amorphous HfO2 with 6.7 OH/nm², octylphosphonic acid adsorbed, 2.39 nm² surface unit cell
functional: HSE06-D3(BJ)//r2SCAN+rVV10
remark: not checked against measurements; one patch of a glass that a learned potential made
molecular ΔE_ads (negative for binding): -2.52 eV